Crystal  Symmetry  Case  Functional  Remark  Result  lab value
monoclinic TiAu4  C2/m  -  GGA-PBEsol  doubtful  density of states within about 0.4 eV of the Fermi level 0.486 states/eV per atom  -
Pb2MoWO8  I-4  -  PET-MAD-S 1.6 (machine-learned potential)  -  bulk modulus 72 GPa  -
C54-TiSi2  -  (001) facet, film thickness 8.5 Å  GGA-PBE  -  work function 3.77 eV  TiSi2 (Fddd): work function 4 eV
rhombohedral BiSbTe3  R3m  free-standing 2D crystal, layer count 2  HSE06@PBE  doubtful  ionization energy 4.83 eV  -
tetragonal TiRhCu2Al8  P422  neutral V(Cu) defect (site 1 of 2), periodic cell with 24 atoms  GGA-PBEsol  -  density of states within about 0.4 eV of the Fermi level 0.506 states/eV per atom  -
WC-type VN  P-6m2  (11-20) facet, film thickness 6.9 Å  GGA-PBE  -  surface energy 3.20 J/m2  -
ZrTaVSi6  P2  -  MS2  doubtful: it includes the strain energy of another functional's geometry  formation energy -0.34 eV/atom  -
Ti2VC2N  I4mm  (110) surface, 4.2 Å film  revPBE  -  work function 3.21 eV  -
monoclinic Au3CuSn4  C2/m  (100) facet, film thickness 5.4 Å  GGA-PBEsol  -  mean distance to the nearest neighbour 2.653 Å; distance between the film's outermost nuclei 5.077 Å; shortest distance between two atoms 2.540 Å  -
trigonal ZrSSe  P3m1  free-standing 2D crystal, layer count 2  rev-vdW-DF2  doubtful  ionization energy 5.97 eV  -
tetragonal TiMoC  I-4m2  (100) facet, film thickness 8.5 Å  GGA-PBE  -  computed band gap 0.00 eV  -
rhombohedral GaSbSe2Te  R3m  free-standing 2D crystal, 1-layer-thick film  PBE+D3  doubtful  ionization energy 5.38 eV  -